First-principles data

Q: What does HSE give for triclinic La8Sc7SbO24 (space group P1, No. 1) (nonmagnetic calculation)?
A: The density is 5.91 g/cm³.

Q: What does r2SCAN+D4 give for CuNb4Te2Se6 (space group C2/m)?
A: The density is 6.70 g/cm³, the energy above competing phases is 44 meV/atom and the states at Fermi level is 0.44 per eV per atom.

Task: estimate the r²SCAN result for orthorhombic ScPd3Zn2 (space group Cmmm, No. 65).
Answer: density 9.11 g/cm³, energy above competing phases 15 meV/atom, cohesive energy 3.94 eV/atom and states at Fermi level 0.26 per eV per atom

Q: What does r²SCAN give for orthorhombic SrLa4Pt4 (space group Pnma, No. 62) (nonmagnetic calculation)?
A: The density is 9.91 g/cm³, the cohesive energy is 5.55 eV/atom and the states at Fermi level is 0.745 per eV per atom.

Task: estimate the r²SCAN result for cubic PbMn7O12.
Answer: density 6.38 g/cm³, energy above competing phases 12 meV/atom, cohesive energy 4.96 eV/atom and states at Fermi level 0.13 per eV per atom

Q: What does r2SCAN+rVV10 give for monoclinic Na2Sn2Se3 (space group C2/c, No. 15)?
A: The density is 4.48 g/cm³ and the cohesive energy is 3.27 eV/atom.

Task: estimate the r²SCAN result for TbCuSb2 (space group P4/nmm).
Answer: density 8.46 g/cm³, energy above competing phases -6 meV/atom and states at Fermi level 0.29 per eV per atom

Task: estimate the r²SCAN result for rhombohedral Pr3DyO6 (space group R-3, No. 148).
Answer: density 6.64 g/cm³ and energy above competing phases -3 meV/atom

Task: estimate the r2SCAN+rVV10 result for Al2CS (space group I-42d).
Answer: density 2.69 g/cm³, energy above competing phases -22 meV/atom and cohesive energy 5.30 eV/atom

Q: What does r²SCAN give for monoclinic Ho4Pd3AgAs4 (space group Pm, No. 6)?
A: The density is 9.96 g/cm³, the energy above competing phases is 105 meV/atom and the states at Fermi level is 0.39 per eV per atom.

Q: What does r2SCAN+rVV10 give for tetragonal ordered NaIn0.5Al0.5S2 (space group I-4, No. 82)?
A: The density is 2.75 g/cm³, the energy above competing phases is 37 meV/atom and the cohesive energy is 3.85 eV/atom.

Task: estimate the r²SCAN result for tetragonal Li10Mg4O9 (space group P4_2/nmc, No. 137).
Answer: density 2.37 g/cm³, energy above competing phases 44 meV/atom and cohesive energy 4.38 eV/atom

Task: estimate the r²SCAN result for tetragonal La4YN5 (space group I4/m, No. 87).
Answer: density 6.65 g/cm³, energy above competing phases 41 meV/atom and cohesive energy 5.95 eV/atom

Task: estimate the r²SCAN result for orthorhombic KSCN.
Answer: density 1.93 g/cm³, energy above competing phases 32 meV/atom and cohesive energy 4.57 eV/atom
Experimentally, it has a density of 1.9 g/cm³ (293 K).

Task: estimate the r2SCAN+rVV10 result for orthorhombic SrPbO3 (space group Pnma).
Answer: density 7.77 g/cm³, energy above competing phases -34 meV/atom and cohesive energy 4.69 eV/atom
Experimentally, it has a density of 7.79 g/cm³ (orthorhombic distorted perovskite).

Task: estimate the r²SCAN result for orthorhombic ordered Sn0.5Ge0.5O2 (space group Cmmm, No. 65).
Answer: density 6.62 g/cm³, energy above competing phases 51 meV/atom and cohesive energy 4.88 eV/atom

Task: estimate the HSE result for monoclinic BiMg4Al3Cr4S16 (space group P2/m, No. 10).
Answer: density 3.36 g/cm³ and energy above competing phases 32 meV/atom

Task: estimate the r²SCAN result for monoclinic Na2GeS3 (space group P2_1/c, No. 14).
Answer: density 2.53 g/cm³, energy above competing phases -10 meV/atom and cohesive energy 3.48 eV/atom
In experiments on it, the density is 2.6 g/cm³ (monoclinic, calculated from lattice parameters, X-ray).

Q: What does r²SCAN give for rhombohedral Ba2Mg16In (space group R3m, No. 160)?
A: The density is 2.58 g/cm³, the energy above competing phases is 7 meV/atom, the cohesive energy is 1.88 eV/atom and the states at Fermi level is 0.45 per eV per atom.

Q: What does r²SCAN give for rhombohedral UTaC2 (space group R-3m, No. 166) (nonmagnetic calculation)?
A: The density is 14.42 g/cm³, the cohesive energy is 7.73 eV/atom and the states at Fermi level is 0.882 per eV per atom.

Task: estimate the r2SCAN+rVV10 result for aragonite-type SrCO3.
Answer: density 3.87 g/cm³, energy above competing phases -464 meV/atom and cohesive energy 6.13 eV/atom
Experimentally, it has a density of 3.7 g/cm³ (288 to 298 K).

Q: What does r2SCAN+rVV10 give for quartz-type BPO4 (space group P3_121, No. 152)?
A: The density is 3.11 g/cm³, the energy above competing phases is 18 meV/atom and the cohesive energy is 6.04 eV/atom.
When it is measured, the density is 3.069 g/cm³ (quartz type, X-ray density).

Task: estimate the r2SCAN+rVV10 result for orthorhombic Rb2AgVSe4 (space group Fddd, No. 70).
Answer: density 4.45 g/cm³, energy above competing phases -27 meV/atom and cohesive energy 3.58 eV/atom

Q: What does optB86b-vdW give for rhombohedral ordered InSe0.5S0.5 (space group R3m, No. 160)?
A: The density is 5.03 g/cm³ and the energy above competing phases is 15 meV/atom.

Task: estimate the r²SCAN result for alpha-quartz SiO2 (space group P3_221, No. 154).
Answer: density 2.63 g/cm³, energy above competing phases -390 meV/atom and cohesive energy 6.47 eV/atom
As measured, it has a density of 2.65 g/cm³ (β-quartz (low-temperature form, trigonal), 293 K) and a cohesive energy of 1851 kJ/mol (quartz, 0 K).

Task: estimate the r²SCAN result for monoclinic Zr2Te (space group C2/m, No. 12).
Answer: density 6.80 g/cm³, energy above competing phases 29 meV/atom, cohesive energy 5.26 eV/atom and states at Fermi level 0.55 per eV per atom

Task: estimate the r²SCAN result for rhombohedral Ti4C3O (space group R-3m, No. 166).
Answer: density 5.00 g/cm³, energy above competing phases 31 meV/atom, cohesive energy 7.02 eV/atom and states at Fermi level 0.35 per eV per atom

Q: What does r²SCAN give for monoclinic Sr16Sc15SbO40 (space group Cm, No. 8)?
A: The density is 4.46 g/cm³, the energy above competing phases is 104 meV/atom and the cohesive energy is 6.16 eV/atom.

Task: estimate the r²SCAN result for triclinic Hf14ZrMoO32 (space group P1, No. 1).
Answer: density 9.62 g/cm³, energy above competing phases 15 meV/atom and cohesive energy 7.66 eV/atom

Q: What does r2SCAN+rVV10 give for RbAu3Se2 (space group P-3m1)?
A: The density is 8.30 g/cm³, the energy above competing phases is 24 meV/atom and the cohesive energy is 3.38 eV/atom.

Q: What does r2SCAN+rVV10 give for gamma-TiAl (space group P4/mmm) (no spin)?
A: The density is 3.89 g/cm³, the cohesive energy is 4.77 eV/atom and the states at Fermi level is 0.776 per eV per atom.
In experiments on TiAl (L1_0, P4/mmm), the cohesive energy is 4.51 eV per atom. In experiments on TiAl (γ, L1_0, P4/mmm), the density is 3.837 g/cm³.

Q: What does r²SCAN give for tetragonal Na2HgO2 (space group I4/mmm, No. 139)?
A: The density is 6.06 g/cm³, the energy above competing phases is -143 meV/atom and the cohesive energy is 2.87 eV/atom.